Computed values

When the extrinsic Frank partial in BAs (boron monoarsenide) [F-43m, #216] (Burgers vector 1/3⟨111⟩, line along ⟨110⟩, fault plane (111), lowest core structure found, dipole array with cores 17 Å apart) is calculated with r²SCAN (remark: not checked against measurements; the cell has little or no gap, so it may not be converged), the minimum B-As bond length at the B core is 1.95 Å, the largest B–As bond distance at the B core is 2.34 Å, the minimum B-B bond length at the B core is 1.65 Å and the length of the most extended boron–boron bond at the boron core is 1.98 Å.